First-principles data

tetragonal Cu2BaO2 (#141) by BSE on r2SCAN -> O K-edge linear dichroism 1.87 Mb, BSE core-exciton binding energy of the first O K-edge peak -0.3 eV